DFT results

Within LDA, S2 Se1 Sn1 Te1 V1 [Cm, monoclinic] (on the lattice of NbSnTeS2Se) is found to have a magnetization M of 0.15 Bohr magnetons per atom.

Within HSE06, CuCoP2O7 [C2] (at 4 GPa) (remark: doubtful) is found to have a magnetization M of 0.36 Bohr magnetons per atom.

Co2 Ge1 Pd1 Si2 [P4/mmm, tetragonal] was studied in MS0, where its magnetization M equals 0.26 Bohr magnetons per atom.

Mg1 O12 V5 [C2, monoclinic] (-1% uniaxial strain along [100]) was studied in HSE06, where its magnetization M equals 0.17 Bohr magnetons per atom.

Within LDA (VWN), Fe1 Ga1 Mn6 O2 [Fm$\bar{3}$m, cubic] is found to have a magnetization M of 2.10 Bohr magnetons per atom.

Fe1 N1 [I4/mmm, tetragonal] was studied in PBEsol, where its magnetization M equals 0.00 Bohr magnetons per atom.

Within vdW-DF-cx, alpha-O is found to have a magnetization M of 1.00 Bohr magnetons per atom.

Within PBEsol, Ge3 O8 Ru1 [Immm, orthorhombic] is found to have a magnetization M of 0.16 Bohr magnetons per atom.